crystal	symmetry	method	remark	result
monoclinic Pb5GeTe6	C2/m	PBEsol	doubtful	reciprocal of the direction-averaged inverse hole effective mass 0.096 m0
rhombohedral RbTlSe	R3m	MS0	-	reciprocal of the direction-averaged inverse hole effective mass 0.979 m0
CsNa4CuO2Se	P4/mmm	LDA	-	reciprocal of the direction-averaged inverse hole effective mass 0.506 m0
orthorhombic ordered NaBr0.25Cl0.75	Amm2	HSE06	doubtful	reciprocal of the direction-averaged inverse hole effective mass 2.505 m0
MgCd3SeSTe2	Pm	r2SCAN	-	reciprocal of the direction-averaged inverse hole effective mass 0.305 m0; largest normal-mode wavenumber at the simulation cell's Brillouin-zone center 303.1 cm-1; alloy formation enthalpy from the Amm2 parent compounds MgCd3Se2Te2 and MgCd3S2Te2 1.765 meV atom⁻¹
rhombohedral PbB2SiO6	R-3	AK13	doubtful	reciprocal of the direction-averaged inverse hole effective mass 1.787 m0
trigonal LiTl2GaF6	P-3m1	r2SCAN	doubtful	reciprocal of the direction-averaged inverse hole effective mass 1.673 m0
Cu3ScAl2O6	C2/m	PBEsol	doubtful	reciprocal of the direction-averaged inverse hole effective mass 3.433 m0
HfPt3S3Se5	Pm	r2SCAN+D3(BJ)	-	reciprocal of the direction-averaged inverse hole effective mass 0.722 m0
orthorhombic AgAlSTe	I212121	r2SCAN	-	reciprocal of the direction-averaged inverse hole effective mass 0.539 m0
trigonal Ce2N2Te	P-3m1	r2SCAN	-	reciprocal of the direction-averaged inverse hole effective mass 0.936 m0
Ca4P2ClBr	P2/m	WC	-	reciprocal of the direction-averaged inverse hole effective mass 0.699 m0
ZrGeS3Se	Cmc21	rVV10	-	reciprocal of the direction-averaged inverse hole effective mass 0.527 m0; Hill shear modulus 18.33 GPa; E_VRH 46.08 GPa; ν (Hill average) 0.257
tetragonal Ga4PAs2Sb	P-42m	r2SCAN	-	reciprocal of the direction-averaged inverse hole effective mass 0.118 m0; Hill shear modulus 45.61 GPa; E_VRH 112.5 GPa; elastic stiffness c11 115.2 GPa; elastic stiffness c12 48.02 GPa
monoclinic Sn3Se4TeS	Cm	optB88-vdW	doubtful: the gap is so narrow that the bands may be inverted	reciprocal of the direction-averaged inverse hole effective mass 0.683 m0
orthorhombic LiMgGaO3	Imm2	r2SCAN+rVV10	doubtful	reciprocal of the direction-averaged inverse hole effective mass 1.543 m0